Computed values

2H-CuAlO$_2$ [P6$_3$/mmc, #194], under biaxial strain of -1.2% in the (11-20) plane by DFT-PBEsol => strain energy E$_s$ 4.440 meV atom⁻¹, average in-plane normal stress (+ tensile, − compressive) -6.097 GPa